According to HSE06 on r2SCAN geometries, substitutionally Al-doped MgZnO2 (Pmc21, 12.5% of Mg sites, 2.6×10²¹ cm⁻³) (ordered alloy, neutral dopants in a periodic supercell, undoped r2SCAN lattice parameters, without SOC) (remark: not checked against measurements) has a free electrons per dopant of 1 and a calculated bandgap of the undoped material of 3.845 eV.
At the r2SCAN+rVV10 on r2SCAN geometries level, (111) cleavage through a layer of substitutional Hf on Rh sites in Rh (space group Fm-3m) (hafnium sheet concentration 4.0/nm², equivalent to 1 in every 4 primitive planar cells, neutral supercell, split at an interlayer distance of 2.19 Å) (remark: not checked against measurements; r2SCAN probably overstates the clean faces' magnetism) shows a change in unrelaxed cleavage energy per Hf atom with respect to the pristine crystal of 0.14 eV, a rigid-block cohesive strength estimated at the separation of maximum traction in r2SCAN of 36.1 GPa and a relative change in maximum cleavage stress with respect to the pristine crystal, estimated at the separation where the r²SCAN traction peaks of -2.5 %.
At the DFT (PBEsol) level, a stepped W(110) surface with a single Zr adatom at a close-packed step (remark: the same calculation in r2SCAN+rVV10 missed its lab check on barriers) shows an upper-terrace diffusion barrier (hopping) of 0.465 eV, a migration barrier along the step bottom, by hopping of 0.592 eV, a downhill hopping barrier across the step, from the upper edge of 1.740 eV, a saddle-point energy for hopping down the step relative to the terrace-diffusion saddle point of 1.695 eV, an activation energy for step descent via the exchange mechanism, starting at the upper edge of 1.623 eV and an Ehrlich-Schwoebel (ES) barrier, exchange mechanism, as descent saddle minus terrace saddle of 1.577 eV.
At the r2SCAN+rVV10//rev-vdW-DF2 level, the elementary step CH3CH2I* + * → C2H5* + I* on Cu(111) (remark: not checked against measurements) shows a ΔrE for separately adsorbed species of -0.97 eV.
According to HISS, the O vacancy next to Ge replacing Si in low quartz (SiO2) (spin magnetic moments of 1 and 0 μB in charge states +1 and 0, respectively, metastable in charge state 0) (remark: one charge is never the lowest (negative U)) has a mass-weighted atomic displacement between the relaxed +1 and 0 charge states of 3.37 amu^½ Å and a largest shift in atomic position between the relaxed +1 and 0 charge states of 0.36 angstrom.
At the r2SCAN+rVV10 level, Ca-Zr co-doped wurtzite GaN with 16.7% Ca and 16.7% Zr on the cation sites ((0001) film, +2% epitaxial strain, one Ga32Ca8Zr8N48 SQS supercell, single-domain state) shows a piezoelectric tensor component e33 at fixed internal coordinates of -0.72 C/m², an e33 (internal-strain contribution) of 2.67 C/m² and a clamped-ion elastic stiffness C33 of 331 GPa.
According to RPBE//rev-vdW-DF2, the reaction cyclo[CCCH2CHCHCHCHCH]* → cyclo[CCCH2CCHCHCHCH]* + H* on Al/Cu-terminated θ-CuAl2(101) has an activation energy from the adsorbed reactant of 1.72 eV.
According to LAK on r2SCAN geometries, InSb (F-43m) with Ge on 3.12% of the Sb sites (4.5×10²⁰ cm⁻³) (periodic array of neutral dopants, at the undoped r2SCAN+rVV10 lattice, no spin-orbit coupling) (remark: not checked against measurements) has a cell volume times rms matrix element of the dopant potential between valence states separated by 0.48 Å⁻¹ and lying 0.25 eV from the band edge of 41 eV Å³.
At the HSE06 on r2SCAN geometries level, a Zn atom (neighbours O at 1.90, 2.05, 2.07 and 2.39 Å; H at 1.64 Å; nearest metal Ga at 2.79 Å; 1.64 Å from the defect) at an O vacancy holding one H (charge -1; as H on metal; the missing O was bonded to 3 Ga and 1 Zn; nearest metals Ga at 1.5 Å, Ga at 1.8 Å, Zn at 2.2 Å, Ga at 2.4 Å and Zn at 3.4 Å) in amorphous In-Ga-Zn oxide (In:Ga:Zn = 1:4:1) (remark: such values missed their lab check; a learned potential made the glass; it may ionize in a larger cell; metals trap two of the electrons, and in HSE06 such forms are almost never as stable as charge +1) shows a ⁶⁷Zn quadrupolar coupling constant C_Q of -22.5 MHz and an electric field gradient asymmetry parameter of 0.58.
At the HSE06 hybrid DFT level, an added C atom (bonded to 3 C at 1.41 to 1.55 Å; 0.9 Å into the 4H-SiC from the interface) at interstitial C (charge 0; 0.9 Å into the 4H-SiC from the interface) in a stack of SiO2 on 4H-SiC(1-100) (remark: one small model of the interface; includes a wider rearrangement of the stack; atoms move off their sites) shows a ground-state C partial charge from intrinsic atomic orbitals of 0.12 e.
At the r2SCAN meta-GGA level, an O atom (bonded to 3 Ga and 1 Zn; to 2 Ga and 1 Zn without the defect; 3.84 Å from the defect) at interstitial H (charge +1; as a hydroxyl; nearest metals Ga at 2.3 Å, Ga at 2.4 Å, Ga at 2.7 Å, Ga at 2.9 Å and Ga at 3.0 Å) in a-Ga-Zn-O (cation ratio Ga:Zn = 5:1) (remark: not checked against measurements; a learned potential made the glass; without the cell's charged background, about 0.2 eV higher per unit of positive charge; with the core hole its sign may differ) shows an O 1s binding energy shift in the initial-state approximation, relative to the O mean in the pristine film of 0.14 eV and an initial-state oxygen 1s core-electron binding energy minus that of the same atom without the defect of 0.50 eV.
At the DD-r2SCAN level, N replacing O in bixbyite In2O3 (space group Ia-3) (spin-polarized, total moment 0 μB at charge state +1 and 1 μB at charge state 0) (remark: one charge is never the lowest (negative U); a lower electronic state was found; one vibration describes it poorly; from an extrapolated curve; such barriers missed their lab check, and real ones can be far lower) shows a classical electron capture barrier at charge +1 from the configuration coordinate diagram of 0.44 eV.
According to HSE06 hybrid DFT, O interstitial near the amorphous Al2O3/amorphous In3GaZn2O8 interface (depth 2.3 Å in amorphous Al2O3 measured from interface 1, 2 O bonds in the +2 charge state, 1 Al + 1 In + 1 Zn bonds in the -2 charge state) (remark: one site in one model; its depth differs with its charge; this method missed its lab check) has a Fermi-contact term A_iso for O-17, atom of highest spin density, q = -1 of -43.5 MHz.
According to DD-PBE0 on HSE06 geometries, Rh on Zr's site in monoclinic ZrO2 (space group P21/c) (charge -2, spin 1/2, about C1 symmetry, nucleus: O with 2 Zr at 1.98 to 2.00 Å and 1 Rh at 2.19 Å, 2.19 Å from the atom with the most spin) (remark: this charge is never the stable one) has a ¹⁷O A_iso of -57.8 MHz, an electron–nuclear dipolar coupling constant T for ¹⁷O (A∥ = A_iso + 2T) of -14.6 MHz, a nuclear quadrupole coupling constant of ¹⁷O of -1.57 MHz and a spin density integrated over the atom's Voronoi cell of 0.088 electrons.
At the PBE0-D3(BJ)/SMD//B3LYP-D4 with no outer waters level, the aqueous conversion of [Y(C2HO4)(H2O)6]²⁺ (square antiprismatic, singlet, ligand bound by 2 carboxyl O, protonated at carboxyl O) to [Y(C2HO4)(H2O)7]²⁺ (dodecahedral, singlet, ligand bound by 1 carboxyl O, protonated at carboxyl O) (balanced by liquid water; ligand, in any protonation state: oxalate) (remark: not checked against measurements) shows a change in standard Gibbs free energy at 25 °C of 20.6 kJ/mol.
At the rev-vdW-DF2 level, Ir(CH2CHCH2)3(ads) → Ir(CH2CHCH2)2(CH2CHCH)(ads) + H(ads) on Ir(111) at a CO precoverage of 5.6 nm⁻² (supercell area of 1.61 nm²) (remark: this method missed its lab check on clean surfaces' barriers; the barrier may be too high, as the path starts above the reactants' lowest state; any barrier to entering the layer is left out) shows a transition-state energy referenced to the vapor-phase reactant of -0.47 eV.
According to r2SCAN+rVV10 on rev-vdW-DF2 geometries, an ordered monolayer of the silanetriol C11H27NO3Si (O-H* + R-Si(OH)3 → O-Si(OH)2R* + H2O, R = 11-aminoundecyl) on β-Si3N4(0001) with 6.0 OH and 6.0 NH per nm² (4 molecules per nm², 2 per cell) (remark: not checked against measurements; the silanes aren't cross-linked; the uncoated surface has a lower, rebuilt form) has a ΔE_rxn per molecule (vs uncoated surface + gas, negative if favourable) of -1.40 eV.
According to one-shot HSE06 on r2SCAN+rVV10 orbitals and geometries, a freestanding Hf0.5Zr0.5O2 membrane with (211) faces and 5 cation layers, derived from the antipolar orthorhombic Pbca polymorph (indexed with a = 10.0 Å, b = 5.2 Å, c = 5.1 Å, alternating Hf/Zr planes, -3% in-plane biaxial strain, unpassivated) (remark: not checked against measurements) has a surface formation energy (mean of both faces, relative to the equally strained crystal) of 1.0 J m-2, an energy relative to the unstrained bulk monoclinic (P21/c) phase of 407.9 meV per cation and a bulk energy difference ΔE (equally strained parent crystal minus unstrained monoclinic P21/c) of 140.7 meV per cation.
At the LAK on r2SCAN geometries level, an O atom (bonded to 2 In and 1 Ga; 2.63 Å from the defect) at an O vacancy holding one H (charge +1; as H on metal; the missing O was bonded to 3 In and 1 Zn; nearest metals In at 2.0 Å, Zn at 2.3 Å, In at 2.4 Å, In at 2.5 Å and Zn at 2.8 Å) in amorphous mixed oxide of indium, gallium and zinc in the atomic proportions 2:1:3 (remark: such values missed their lab check; a learned potential made the glass) shows an electric quadrupole coupling constant C_Q of the O-17 nucleus of 4.17 MHz.
According to ωB97M-V/SMD//B3LYP-D4 with no outer waters, the [Au(C2H8N2)2]³⁺ complex in water (square planar, singlet, ligand bound by 4 amine N; ligand, in any protonation state: ethylenediamine) has an E_HOMO of -12.339 eV, an ε_LUMO (orbital may be diffuse) of -1.473 eV, a ΔG_solv (implicit solvent) of -1790.6 kJ/mol and a total dipole moment (COM origin) of 0.00 D.
At the r2SCAN meta-GGA level, a Ga atom (bonded to 5 O; to 6 O without the defect; 2.10 Å from the defect) at an O vacancy (charge +2; the missing O was bonded to 4 Ga; nearest metals Ga at 2.1 Å, Ga at 2.2 Å, Ga at 2.3 Å, Ga at 2.5 Å and Ga at 3.4 Å) in amorphous-phase Ga2O3 (remark: such values missed their lab check; a learned potential made the glass) shows a ⁷¹Ga C_Q of 18.0 MHz and an electric field gradient asymmetry parameter of 0.86.
According to ωB97X-D3(BJ), the gas-phase proton-transfer reaction Ir(OH)2F4 + H2O → Ir(OH)3F3 + HF has an activation entropy at 298 K and 1 bar from separated reactants, quartet path of -132.3 J/(mol K) and a zero-point vibrational energy contribution to the activation enthalpy from separated reactants, quartet path of 2.5 kJ/mol.
According to r2SCAN+rVV10 on rescaled r2SCAN geometries, H trapped at a vacancy of B in NbB2 (space group P6/mmm) (H next to 1 B) (remark: not checked against measurements; the real crystal is probably full of vacancies, unlike this ideal one) has an interstitial H–vacancy binding energy without zero-point correction (positive = attractive) of 1.55 eV and a trapping energy of interstitial hydrogen at the vacancy (positive if trapping is favourable, including r2SCAN zero-point energy) of 1.57 eV.
At the HSE06 on r2SCAN geometries level, a Ga atom (bonded to 4 O at 1.83 to 1.95 Å) in a-In-Ga-O (cation ratio In:Ga = 1:5) (sample 3, generated by quenching, no defect introduced) (remark: such values missed their lab check; a learned potential made the glass; the sign means little, as η is near 1) shows a ⁷¹Ga C_Q of 26.4 MHz.